Compound; Space group; Theory; Average volume per atom [Å³/atom]
potassium barium platinum phosphide KBaPt2P2; P2_1; DFT-PBE; 23.5
Mn4As2Se; Cmcm; DFT-r2SCAN; 22.4